Simulation summary

crystal & symmetry & case & method & result \\
\hline
ordered Zr$_{0.25}$Ti$_{0.75}$Pd$_{3}$ & No. 164 & - & HISS & DOS within ~0.4 eV of E$_{F}$ 0.228 states/eV per atom; mixing energy relative to TiPd$_{3}$ and ZrPd$_{3}$ in the P63/mmc structure 8.679 meV per atom \\
HfWSi & No. 62 & substitutional Ni on the W site (NiW), 1-in-8 replacement & DFT (LDA) & DOS within ~0.4 eV of E$_{F}$ 0.438 states/eV per atom \\
(100) Cu$_2$CeSi$_2$ surface & I4/mmm, No. 139 & 4.0 Å thin film & DFT (PBEsol) & DOS within ~0.2 eV of E$_{F}$ 3.015 states/eV per atom \\
Sc$_{5}$Ru$_{4}$Rh & No. 123 & (110) slab, slab thickness = 4.5 Å & DFT (r2SCAN) & electron work function 3.57 eV \\
Sc$_{2}$InAl$_{3}$N$_{6}$ & No. 164 & neutral Sc on the Al site (ScAl) (site 2 of 2), cell size N$_{atoms}$ = 48 & optPBE-vdW & theoretical widest DOS gap near the Fermi level E$_{F}$ 1.211 eV; theoretical occupied-unoccupied gap 1.211 eV \\
ordered In$_{0.875}$Al$_{0.125}$As & No. 119 & neutral In monovacancy (VIn) (site 1 of 3), 32-atom supercell, referenced to the pure elements & PET-OMAD-S (machine-learned potential) & E$_{form}$ 3.08 eV \\
ordered Cd$_{0.5}$Hg$_{0.5}$S$_{0.25}$Se$_{0.75}$ & No. 156 & (11$\bar{2}$0) slab, slab thickness = 8.6 Å & hybrid DFT (HSE06) & EA 4.28 eV \\
La$_{2}$AlSi & No. 38 & (010) slab, slab thickness = 9.0 Å & DFT (PBEsol) & DOS within ~0.2 eV of E$_{F}$ 1.022 states/eV per atom \\